Computed values

Task: estimate the r2SCAN+rVV10 result for the reaction BH3(g) + Cl* → BH2* + HCl(g) (exchange with a surface group; the two bonds swap partners) at a surface Si atom on chlorine-covered Si(001) with a (2×1) reconstruction (slab area 2.36 nm² per cell).
Answer: zero-point correction to the activation barrier (from the adsorbed state) -0.08 eV, zero-point correction to the transition-state energy (relative to the separated reactants) 0.00 eV, zero-point correction to the adsorption energy before reaction 0.08 eV and zero-point correction to the reaction energy (from the separated reactants to the separated products) -0.02 eV

Q: What does r2SCAN+rVV10 give for the reaction O-Ru(EtCp)* + O3 → O-Ru(EtCpO3)* (oxidant's insertion; following O-H* + Ru(EtCp)(dmpd) → O-Ru(EtCp)* + Hdmpd; the grafted Ru is bonded to one O and one OH of the surface; dmpd = 2,4-dimethylpentadienyl) on α-cristobalite SiO2(101) with single silanols (one OH per surface Si) at 4.9 per nm² (periodic surface cell, 1.63 nm²) (remark: its electronic state is in doubt; the surface has already gained unpaired spins)?
A: The zero-point correction to the activation barrier (from the adsorbed state) is -0.03 eV and the zero-point correction to the adsorption energy before reaction is 0.06 eV.

Task: estimate the r2SCAN+rVV10 result for the etch step (*Ge)3GeF + HF(g) → (*Ge)2GeF2 + *GeH (HF breaking the Ge-Ge back bond) on slab of Ge(111) whose top-layer atoms are each capped with one F (supercell cross-section 1.25 nm²).
Answer: zero-point correction to the activation barrier (from the adsorbed state) -0.14 eV

Task: estimate the r2SCAN+rVV10 result for the reaction GeH3* → GeH2* + H* (decomposition of an adsorbed fragment; the group's H moves to a surface Si atom that is three or more bonds from its site, and its Ge atom bonds to a surface Si atom that is two bonds from its site) at the two atoms of one dimer (Ge-GeH3 and Ge-H) on otherwise clean Si(001)-2×1 (2.36 nm² cell) (remark: a bare dimer is flat rather than buckled in some state; a structure isn't fully relaxed).
Answer: zero-point correction to the activation barrier -0.11 eV